{"compound": "portlandite CaH₂O₂", "system": "neutral Ca vacancy, 45-site supercell", "method": "rVV10", "net spin moment of the cell [μB]": 2}
{"compound": "MnZn₂O₃", "space_group": "No. 9", "system": "neutral Mn vacancy, 36-site supercell", "method": "r2SCANh", "calculated widest gap near the Fermi level [eV]": 1.315, "calculated gap between filled and empty levels [eV]": 1.315, "net spin moment of the cell [μB]": 3, "largest spin moment on one atom [μB]": 4.178}
{"compound": "CrMoAs₂", "space_group": "No. 26", "system": "(010) facet, d_slab = 18.7 Å", "method": "v2-sregTM", "work function [eV]": 3.5}
{"compound": "Ag3Cu4", "space_group": "I4/mmm", "system": "(100) surface, 5.7 Å film", "method": "HSE12s", "remark": "doubtful: it includes the strain energy of another functional's geometry", "surface energy [J/m²]": 1.1}